Calculated properties

compound & space group & case & functional & remark & result \\
\hline
bare copper(111) & - & reaction PhNMe2 → C8H10N* + H* (by C-H scission; PhNMe2 = N,N-dimethylaniline), 0.88 nm² surface unit cell & rev-vdW-DF2//r2SCAN+rVV10 & not checked against measurements & ΔE$_{r}$ for forming the adsorbed products from the non-interacting reactants, with the surface annealed -0.33 eV \\
non-crystalline In–Ga–Zn oxide with [In]:[Ga]:[Zn] = 2:1:2 & - & In atom (bonded to 5 O; 2.59 Å from the defect) at interstitial H (charge -1; as a hydroxyl; nearest metals In at 2.6 Å, Zn at 2.7 Å, In at 2.7 Å, In at 2.7 Å and In at 2.8 Å) & r²SCAN & such values missed their lab check, which had only other elements; a learned potential made the glass; it may ionize in a larger cell; metals trap two of the electrons, and in HSE06 such forms are almost never as stable as charge +1; includes a lasting rearrangement of the glass & ¹¹⁵In nuclear quadrupole coupling constant (C_Q) -175 MHz; electric-field-gradient (EFG) asymmetry η 0.42 \\
(2,4-dimethylpentadienyl)(ethylcyclopentadienyl)ruthenium adsorbed on amorphous SiO2 with 4.1 Si-CH3 per nm² & - & undissociated, 0.69 molecules/nm² & r2SCAN+rVV10 & one small patch, and a learned potential made the glass & surface preparation energy (distortion to the adsorption geometry) 0.03 eV; adsorbate distortion energy 0.02 eV; interaction energy between the distorted adsorbate and distorted surface -0.72 eV; nonlocal dispersion contribution to the adsorption energy -0.54 eV \\
reaction Rh(acac)(cod)* + O* → Rh(CH3C(O)CHC(CH2)O)(cod)* + OH* on Rh(111) & - & acac: acetylacetonate, cod: 1,5-cyclooctadiene & harmonic transition-state theory on r2SCAN+rVV10//rev-vdW-DF2 & the same calculation in rev-vdW-DF2 missed its lab check on barriers; the slab's lower magnetic state isn't used & log10(k$_{f}$/s⁻¹) at 200 °C, per site at unit coverages 2.8; log10(k$_{f}$/s⁻¹) at 300 °C, per site at unit coverages 4.5; log10(k$_{f}$/s⁻¹) at 400 °C, per site at unit coverages 5.8; base-10 logarithm of the per-site reverse rate constant in s⁻¹ at 300 °C and unit coverages 2.9 \\
the reaction SiFI3* → SiFI2* + I* on Si-terminated Mo3Si(110) & - & - & harmonic transition-state theory on r2SCAN+rVV10//rev-vdW-DF2 & the same calculation in rev-vdW-DF2 missed its lab check on barriers; the barrier may be too low, as DFT didn't follow the whole path & log10 k$_{fwd}$ (s⁻¹) at 200 °C 10.8; log10 k$_{fwd}$ (s⁻¹) at 300 °C 11.1; log10 k$_{fwd}$ (s⁻¹) at 400 °C 11.3; base-10 logarithm of the per-site reverse rate constant in s⁻¹ at 300 °C and unit coverages 6.1; log10 of the probability of reaction per surface impingement from the gas at 300 °C 0.0 \\
amorphous InZnO_x (In/Zn = 1/5) & - & Zn atom (bonded to 4 O at 1.88 to 2.08 Å) (the higher in coupling of 2 such), undefected host, quenched structure no. 1 & HSE06 on r2SCAN geometries & such values missed their lab check; a learned potential made the glass & C_Q (e²qQ/h) of ⁶⁷Zn -30.8 MHz \\
gaseous AlMe3(thf) & - & name: trimethyl(tetrahydrofuran)aluminium & ωB97X-D3(BJ) & - & E$_{ZPE}$ 6.184 eV \\
the gas-phase ion-pair formation e⁻ + RuOBr2 → RuBr2⁺ + O⁻ + e⁻ & - & - & CCSD(T)//ωB97X-D3(BJ) & not checked against measurements; some of this molecule's thresholds have a large triples correction; a ground state's spin is unsure; spin-contaminated & thermochemical threshold at 0 K 12.40 eV \\
I2 stacking fault on (0001) in a random wurtzite Al0.833Y0.167N alloy & - & neglecting segregation & r²SCAN & one plane may not have kept its fault & dilatation normal to the fault 0.098 angstrom \\
RuO$_{4}$ adsorbate on the aluminum-terminated (100) face of RuAl already covered by 14.9 additional aluminum atoms per square nanometer & - & 1.07 nm² surface supercell & optB88-vdW//rev-vdW-DF2 & the same calculation in rev-vdW-DF2 missed its lab check on clean surfaces; the surface itself rearranges; an adsorbed state may be short-lived; it may split as it lands; the layer is metastable & ΔE$_{ads}$ (negative for stable adsorption) -10.52 eV; coverage-induced change in adsorption energy from the clean surface (positive if weaker) -2.17 eV \\
solid Zn(C13H30N3S)2 (C13H30N3S has SMILES CC(C)(C)N=S(C)(=NC(C)(C)C)[N-]C(C)(C)C) & - & molecular solid with C2/c symmetry, 2-formula-unit primitive cell, idealized ordered version of a disordered crystal & rev-vdW-DF2 & this method missed its lab check on differences between like compounds; this functional's sublimation energies depend on the pseudopotentials & electronic sublimation energy (no vibrational corrections) 157.5 kJ mol⁻¹; Δ$_{sub}$H at 298 K (approximated by static Δ$_{sub}$E − 2RT) 152.5 kJ mol⁻¹; negative of the intermolecular lattice energy 172.4 kJ mol⁻¹; ΔE$_{intra}$ (crystal conformation → relaxed gas-phase conformation) -14.9 kJ mol⁻¹ \\
gas-phase dissociative electron attachment e⁻ + ZnEt2(SMe2) → ZnEt(SMe2)⁻ (as loosely held pieces) + C2H5 & - & - & B2GP-PLYP-D3(BJ)//ωB97X-D3(BJ) & not checked against measurements & thermochemical threshold at 0 K 2.08 eV \\
Mo(111) with one Mo atom 0.7 Å below the surface replaced by W & - & - & RPBE on rescaled rev-vdW-DF2 geometries & the same calculation in rev-vdW-DF2 missed its lab check on pure metals & energy to replace one molybdenum atom with tungsten using the elemental solids as reservoirs 0.11 eV; energy of segregation from the corresponding site 5.2 Å deep to this site (negative if favorable) 0.09 eV \\
wz-AlN:Mg,Si with 8.33% Mg and 8.33% Si as percentages of all cation sites & - & (0001) film, -3% biaxial strain, one Al$_{40}$Mg$_{4}$Si$_{4}$N$_{48}$ SQS, single-domain & r2SCAN+rVV10 & - & piezoelectric tensor component e33 at fixed internal coordinates -0.55 C/m2; internal-strain contribution to the piezoelectric constant e33 1.54 C/m2; elastic constant C33 without internal-strain relaxation 537 GPa \\
diamond cubic Si & - & complex of Cr in an interstitial position and a substitutional C impurity, charge 0, spin 2, about Cs symmetry, nucleus: Si with 4 Si at 2.36 Å, 3.3 Å from the atom with the most spin & HSE & - & integrated spin magnetization in the atom's Voronoi volume 0.017 electrons; atomic s spin population ρ$_{s}$ (PAW sphere) 0.004 electrons; PAW-sphere p spin population of the atom 0.002 electrons; atomic d spin population ρ$_{d}$ (PAW sphere) 0.002 electrons \\
Si-O bond breaking by HF$_{2}$⁻(aq) in a cluster model of hydrogen silsesquioxane (SiH$_{2}$(OSiH$_{3}$)-OSiH$_{3}$) & - & with 3 extra explicit water molecules and 1 M etchant, via an associative route & ωB97M-V/SMD//B3LYP-D4 & this method missed its lab check; the change with temperature is unreliable & Gibbs free energy barrier at 80 °C (largest rise from the reactants or any preceding minimum) 53.6 kJ mol⁻¹; lg(k/s⁻¹) per bond from Eyring theory at 80 °C and c(etchant) = 1 mol/L 4.9 \\
β-Si$_{3}$N$_{4}$ & P6$_{3}$/m & complex of a Ge dopant on a Si site and a C dopant on a Si site, charge -2, atom: Ge with 4 N at 1.82 to 1.88 Å, part of the defect & r2SCAN ΔSCF & such values missed their lab check & Ge 2p BE shift referenced to the germanium-on-silicon defect with charge 0 -1.18 eV; initial-state Ge 2p binding-energy shift with respect to the Ge_Si defect with charge 0 -0.92 eV; final-state contribution to the Ge 2p core-level shift relative to Ge on the Si site in charge state 0 -0.26 eV \\
F adatom on the Ru(0001) surface with an initial C areal density of 3.9 nm⁻² & - & 1.02 nm² surface supercell & rev-vdW-DF2 & the search may have missed a lower arrangement of the layer & shortest adsorbate-to-substrate F–Ru bond distance 2.20 angstrom \\
InGaZnO$_{4}$ in the R3m structure with 25% Ge occupancy of the In positions (dopant density 3.1×10²¹ cm⁻³) & - & crystalline, Ga and Zn in distinct layers, ordered neutral dopants, lattice constants fixed at pristine r2SCAN values, SOC neglected & LAK on r2SCAN geometries & not checked against measurements & Fermi level relative to the conduction band minimum in the rigid-band model of the undoped host with the same number of electrons 1.952 eV; electronic density of states at E$_{F}$ from the undoped band structure, rigidly filled with the same number of conduction electrons 3.4e+21 per eV per cm³ \\
In replacing Al near the interface of an amorphous Al$_{2}$O$_{3}$ layer on amorphous InGaZnO$_{4}$ & - & a-Al$_{2}$O$_{3}$ side, 0.8 Å from interface 1, site with 4 O nearest neighbors & TASK & one site in one model; shallow levels aren't counted & Fermi-level-independent charge state in the band gap of amorphous InGaZnO$_{4}$ 0.00 e \\
m-phase ZrO$_{2}$ (P21/c) containing gadolinium at 12.5% and tantalum at 12.5% of all cations & - & zero external stress, random alloy modelled by one Zr$_{24}$Gd$_{4}$Ta$_{4}$O$_{64}$ SQS & r2SCAN+rVV10 & - & ε$_{r}$^S (static, mean) 20.8; lowest eigenvalue of the clamped static dielectric tensor 16.5; intermediate principal component of the static permittivity tensor (clamped) 22.1; largest principal low-frequency dielectric constant, clamped (fixed strain) 23.9 \\
freestanding (010) film of orthorhombic TiO$_{2}$ (brookite, space group Pbca) with a thickness of 6 cation layers & - & indices based on a 9.2 × 5.4 × 5.1 Å unit cell, bare surfaces & PBEsol on r2SCAN+rVV10 geometries & not checked against measurements; these methods wrongly put other TiO2 phases below rutile & energy relative to bulk rutile (P42/mnm) 190.1 meV per cation; energy of the parent bulk crystal relative to bulk rutile (P42/mnm) -41.9 meV per cation \\
amorphous In-Ga-Zn oxide (In:Ga:Zn = 1:1:2) & - & In atom (bonded to 5 O; 2.71 Å from the defect) at interstitial H (charge +1; as a hydroxyl; nearest metals In at 2.5 Å, Zn at 2.5 Å, In at 2.7 Å, In at 2.7 Å and Zn at 2.7 Å) & LAK on r2SCAN geometries & such values missed their lab check, which had only other elements; a learned potential made the glass & ¹¹⁵In nuclear quadrupole coupling constant (C_Q) 188 MHz \\
the gas-phase dissociative ionization e⁻ + Al(OH2) → Al⁺ + H2O + 2 e⁻ & - & - & B2GP-PLYP-D3(BJ)//ωB97X-D3(BJ) & not checked against measurements; a structure keeps a stray imaginary mode; the neutral has a lower form & thermochemical threshold at 0 K 6.18 eV \\